First-principles data

We ran r²SCAN on C solute at the Σ9(221)[1-10] STGB in fcc Cu (most stable site, solute coverage of 1 atom per 0.77 nm²) and found that its shortest C–Cu interatomic distance involving the solute is 1.97 angstrom, its Bader charge of the C solute is -1.01 e and its Voronoi cell volume of the C solute is 8.1 Å3.
When interstitial C at the coincidence interface of Al-terminated θ-CuAl2(001) with two sheets of graphene (most stable site, one solute atom per 1.08 nm², matched at 3:20 surface cells, rotated by 15°, graphene strained by 3.5% and -0.4%) is calculated with r2SCAN+rVV10 (remark: an idealized interface, with no sites tried inside the graphene), the shortest C–Cu interatomic distance involving the solute is 1.99 angstrom, the shortest C–Al interatomic distance involving the solute is 2.04 angstrom, the Bader charge of the C solute is -2.70 e, the atomic magnetic moment of the C solute, Hirshfeld partitioning is 0.00 μ_B and the Voronoi cell volume of the C solute is 11.3 Å3.